We ran DFT-r2SCAN on a Ta atom occupying an Al lattice site in cubic AlAs and found that its Bader charge on Ta for defect charge state q = +2 is 1.61 e, its Bader charge on Ta for defect charge state q = +1 is 1.47 e and its Bader charge on Ta for defect charge state q = 0 is 1.29 e. When GaN (P63mc) with Zn on 2.78% of the Ga sites (1.2×10²¹ cm⁻³) (periodic array of neutral dopants, at the undoped r2SCAN lattice) is calculated with DFT-r2SCAN (remark: not checked against measurements), the Δ(EV − EF) due to SOC for the undoped host with rigid bands at the same hole concentration p is 0.002 eV. When Cu at the Σ7 (321)[-111] symmetric tilt grain boundary in fcc Rh (substituting for Rh, 1.23 solute atoms per nm²) is calculated with DFT-r2SCAN, the minimum Cu-Rh distance is 2.44 Å, the net Bader charge of the Cu solute atom is 0.17 e and the grain boundary expansion relative to the clean boundary, measured along the boundary normal is -0.03 Å. We ran scalar-relativistic r²SCAN on the Sn + Ta system (two neutral atoms in free space) (positive sign corresponds to δ+ on Ta, lowest electronic state obtained) and found that its electric dipole moment at an internuclear distance of 1.5 Å is 2.57 D, its electric dipole moment at an internuclear distance of 1.6 Å is 2.19 D, its electric dipole moment at an internuclear distance of 1.8 Å is 0.89 D, its electric dipole moment at an internuclear distance of 2 Å is 1.59 D, its electric dipole moment at an internuclear distance of 2.2 Å is 2.06 D and its electric dipole moment at an internuclear distance of 2.4 Å is 2.14 D. When a Mn interstitial in diamond cubic Si in Fd-3m, no. 227 (charge 0, spin 3/2, about C3v symmetry, nucleus: Mn with 10 Si at 2.42 to 2.79 Å, part of the defect and with the most spin) is calculated with DFT-HSE06 (remark: not checked against measurements), the ⁵⁵Mn quadrupole coupling constant CQ is 21.1 MHz and the ηQ is 0.00. We ran ωB97M-V//ωB97X-D3(BJ) on the gas-phase dissociation Sc(SH)2⁺ → Sc(SH)⁺ + SH (remark: not checked against measurements) and found that its fragmentation energy at 0 K is 3.29 eV. When an atomic N adsorbate on dimer-reconstructed Ge(100)-(2×1) carrying one Cl per dimer atom (surface coverage 0.78 /nm²) is calculated with rev-vdW-DF2//r²SCAN+rVV10 (remark: not checked against measurements; distant slab atoms move, so it may depend on the cell's size; a bond of the surface opens), the binding energy to the surface (negative if bound) is -4.04 eV and the E(adsorbate/surface) − E(surface) − ½E(N2) is 1.12 eV. When an In atom (bonded to 7 O at 2.07 to 2.48 Å; 6.4 Å into the amorphous InGaZnO4 from the interface) in a stack of SiO2 on InGaZnO4 (both amorphous) is calculated with DFT-HSE06 (remark: one small model of the interface), the q_In (IAO, ground state) is 1.17 e. When an Al interstitial in β-Si3N4 (ground-state configuration along the migration path) is calculated with DFT-HSE06 (remark: not checked against measurements), the relaxation volume for q = +3, EF at the VBM is 0.9 Å3 and the relaxation volume in charge state +3 with the Fermi level at the conduction band minimum is 7.5 Å3. We ran HSE06 on r²SCAN geometries on an In atom (bonded to 5 O at 2.06 to 2.26 Å) in InGaZnO4 (amorphous, low density, 5.53 g/cm³) (sample 1, generated by quenching, no defect introduced) (remark: such values missed their lab check, which had only other elements; a learned potential made the glass) and found that its C_Q(¹¹⁵In) is -160 MHz. We ran r²SCAN+rVV10//rev-vdW-DF2 on the reaction CH2C(C)CC(CH)CH* → CH2C(C)CCCH* + CH* on Ru(10-15) (remark: the same calculation in rev-vdW-DF2 missed its lab check) and found that its activation energy from the adsorbed reactant is 0.68 eV. When a N monovacancy in zinc blende BN (most favourable atomic arrangement for each defect charge) is calculated with DFT-r2SCAN (remark: not checked against measurements), the isotropic elastic dipole in charge state +1 with the Fermi level at the VBM (positive for lattice expansion) is -1.8 eV. We ran DFT-r2SCAN on the 180° domain boundary on (11-20) in wurtzite CuBr (armchair inversion domain boundary) (remark: not checked against measurements) and found that its σDW is 2.7 mJ/m², its domain-wall motion barrier per unit wall area is 38.3 mJ/m² and its change in polarization across the domain wall is 59.3 μC/cm². When the reaction H2(g) → H* + H* (dissociative adsorption) at the two atoms of one dimer (bare As and bare As) on bare GaAs(001)-c(4×4) (β structure) (central dimer of the block, 1.28 nm² surface cell) is calculated with HSE06-D3(BJ)//r²SCAN+rVV10 (remark: r2SCAN+rVV10 missed its lab check on barriers), the activation energy from the adsorbed state is 2.18 eV, the transition state energy with respect to the isolated reactants is 2.12 eV and the maximum uphill energy along the reaction pathway, from any state to any later one is 2.18 eV. When the gas-phase dissociative ionization e⁻ + Mo(CO)4(CNMe) → Mo(CO)4 + CNMe⁺ + 2 e⁻ (CNMe: methyl isocyanide) is calculated with r²SCAN-D4//ωB97X-D3(BJ) (remark: not checked against measurements), the thermochemical onset at 0 K is 12.96 eV. We ran r²SCAN on HSE06 geometries on an O–O defect pair (O_{i}–O_{i}) in sapphire (Al2O3) (charge +2, spin 1, about C1 symmetry, nucleus: O with 1 O at 1.31 Å and 1 Al at 1.79 Å, part of the defect, 3.4 Å from the atom with the most spin) and found that its e²qQ/h for ¹⁷O is 13.8 MHz and its Voronoi spin population of the atom is 0.485 electrons. When a K atom occupying a Ge lattice site in zinc blende GeSi is calculated with DFT-HSE06 (remark: a further charge may be stable; a charge may not be stable), the lowest charge state that is stable is -1 e. We ran r²SCAN+rVV10 on Ta in place of Hf paired with N in place of O at the 180° domain wall on (010) in polar orthorhombic (Pca21) HfO2 (with tetragonal displacements continuing across the wall and no slip of the polar layers, defect associate of charge 0 occupying (0, 0, 0) and (0.25, -0.25, 0.25) in reduced coordinates of the nonpolar parent, 3-fold coordinated oxygen site, 53 Å² of wall per associate) (remark: not checked against measurements) and found that its domain-wall binding energy of the defect (positive = bound) is 0.107 eV and its absolute energy difference between the two domains is 0.485 eV. We ran PBE0-D3(BJ)/SMD//B3LYP-D4 on the aqueous cleavage of the Si-O bond of Si(OH)3-OSiH3 (a cluster model of SiO2) by water (helped by H2SO4) (3 further explicit waters, etchant at 1 mol/L, its parts already together, associative path) (remark: this method missed its lab check; the change with temperature is unreliable) and found that its log10 of the Eyring rate constant per bond (s⁻¹) at 80 °C and 1 M preassociated etchant is 0.2 and its log10 of the Eyring rate constant per bond (s⁻¹) at 160 °C and 1 M preassociated etchant is 0.7. When the reaction SiClF3* → SiClF2* + F* on Ni-terminated δ-Ni2Si(100) (axes b < a < c) is calculated with r²SCAN+rVV10//rev-vdW-DF2 (remark: not checked against measurements), the ΔEr (each adsorbed species calculated separately) is -0.33 eV. When polar o-HfO2 co-doped on the cation sublattice with La (6.25%) and Mo (3.12%) (zero stress, one Hf29La2MoO64 SQS supercell, coherent switching path through the t-phase) is calculated with DFT-PBEsol (remark: not checked against measurements), the polarization switching barrier is 45.5 meV per formula unit, the reaction energy of polarization switching, E_final − E_initial, without dopant rearrangement is -10.8 meV per formula unit and the ferroelectric polarization Ps along c, half of the total reversal 2P_s is 51.5 μC/cm². We ran RPBE on the Zr adatom on Si/Zr-terminated CuAl2-type Zr2Si(211) (ideal cut, lowest-energy termination) (remark: the same calculation in r2SCAN missed its lab check on pure metals' adatoms; uses lower magnetic states in which it wasn't relaxed; this ideal face wouldn't be stable in equilibrium) and found that its migration energy along [-111] is 1.31 eV and its activation energy for diffusion along [-111] (formation + migration), stoichiometric crystal at 300 °C is 2.27 eV. We ran DFT-PBEsol on interstitial O at the 31° (-5 -3 4)/(-3 2 1) asymmetric grain boundary in θ-CuAl2 (rank 63 among 88 sites, lowest MLIP energy first, solute density 0.91 nm⁻²) (remark: not checked against measurements) and found that its energy change on segregation from the most stable site in bulk CuAl2 (negative for binding) is 1.17 eV. We ran DFT-r2SCAN on a C–C defect pair (C_{Si}–C_{Si}) in alpha-quartz SiO2 (charge +1, C1 symmetry, local vibrational mode: the highest of 5, mainly a stretch of O-C) (remark: its lab check passed, but had no case like this) and found that its harm. freq. is 1771 cm^-1, its harmonic wavenumber for ¹²C → ¹³C isotopic substitution at both C sites of the defect is 1726 cm^-1 and its harmonic LVM frequency with one ¹⁶O located 1.20 Å from the defect C replaced by ¹⁸O is 1738 cm^-1. When magnesium at the Σ5 (001) twist grain boundary in body-centered cubic molybdenum (solute coverage of one atom per 0.99 nm²) is calculated with DFT-r2SCAN (remark: not checked against measurements), the E_seg^FS (substitutional site in bulk Mo → as-cleaved surface site, negative = bound) is -1.67 eV. When the decomposition of adsorbed Al(N(CH3)2)3Br to adsorbed Al(N(CH3)2)3 and adsorbed Br on Al3Sc(111) terminated by both Al and Sc is calculated with rev-vdW-DF2 (remark: this method missed its lab check), the activation energy from the adsorbed reactant is 0.56 eV. When a (0001) slab in vacuum with 4 cation layers cleaved from bulk wurtzite GaN (space group P6_3mc) (2×2 in-plane cell, positive termination decorated with F⁻ and negative termination with H⁺, 3 of each per 35 Å²) is calculated with r²SCAN+rVV10 (remark: not checked against measurements; sensitive to the arrangement of H; the k-mesh can miss a band edge), the electron affinity from the bulk CBM at the positive polar surface is 5.27 eV and the EA (bulk band edge, negative polar face) is 2.07 eV. When polar orthorhombic ZrO2 (S.G. 29, Pca21), 1.56% O site vacancies, uncompensated (zero stress, Zr32O63 supercell, homogeneous polarization switching via the tetragonal phase) is calculated with HSE06 on r²SCAN+rVV10 geometries (remark: not checked against measurements), the polarization switching barrier is 39.5 meV per formula unit. We ran DFT-r2SCAN on Cd-doped rocksalt ZnO with 33.3% of the cation sites substituted (fully relaxed, single Zn32Cd16O48 SQS) (remark: not checked against measurements) and found that its a-axis length is 4.435 Å. When C3H10N2 dissolved in water (singlet; ligand, in any protonation state: 1,3-diaminopropane) is calculated with ωB97M-V/SMD//B3LYP-D4 with no outer waters, the energy of the highest occupied molecular orbital is -8.864 eV, the energy of the lowest unoccupied molecular orbital (which may be diffuse) is 1.436 eV, the solvation energy from a continuum solvent model is -39.0 kJ/mol and the molecular dipole moment is 2.44 D. We ran r²SCAN + Boltzmann transport with a constant mean free path on Sr3Au2 in R-3, no. 148 (crystal structure from r2SCAN) (remark: not checked against measurements) and found that its orbital magnetoresistance with the field perpendicular to the current (three-axis average, field × mean free path = 100 T nm) is 5.8 %, its orbital magnetoresistance with the field perpendicular to the current (three-axis average, field × mean free path = 1000 T nm) is 100 %, its relative resistivity change from orbital motion in a longitudinal magnetic field, averaged over three axes at Bℓ = 100 T nm is 3.4 % and its relative resistivity change from orbital motion in a longitudinal magnetic field, averaged over three axes at Bℓ = 1000 T nm is 46 %. When a C atom (bonded to 3 H and C) of intact adsorbed BuNH2 on clean TiN(100) (at a coverage of 0.86/nm²) is calculated with RPBE ΔSCF on r²SCAN+rVV10 geometries (remark: its lab check passed, but had no case like this; the hole is probably overscreened in this small cell), the C 1s binding energy (referenced to the Fermi level, calibrated to one measured line) is 286.19 eV.